gaseous Ir(SiH3)(CO)4, name: tetracarbonyl(silyl)iridium
functional: ωB97X-D3(BJ)
internuclear separation R(Ir–Si): 2.442 angstrom
min. Ir-C distance (centre to ligand): 1.939 angstrom
maximum centre-to-ligand Ir–C distance: 1.975 angstrom
smallest carbon–iridium–carbon angle: 97 degrees
widest C–Ir–C angle: 119 degrees
smallest C–Ir–Si valence angle: 83 degrees

gaseous Ir(SiH3)⁻, doublet, anion of: (silyl)iridium
functional: ωB97X-D3(BJ)
internuclear separation R(Ir–Si): 2.208 angstrom